Calculated properties

SrAlGa5 (P4mm); r2SCAN (remark: doubtful: the cell and its end members may not have kept one structure); SrGa6–SrAl6 mixing energy (P4/mmm endmembers as reference): 0.311 meV per atom